At the HSE06 on r2SCAN geometries level, an O atom (bonded to 2 Ga and 1 Zn; 3.83 Å from the defect) at interstitial H (charge -1; as H on metal; nearest metals Zn at 1.6 Å, Zn at 1.8 Å, Zn at 3.3 Å, Ga at 3.4 Å and Ga at 3.7 Å) in low-density a-InGaZnO4 (ρ = 5.24 g/cm³) (remark: such values missed their lab check; a learned potential made the glass; usually not the lowest form at this charge) shows a NQCC C_Q for ¹⁷O of 4.64 MHz.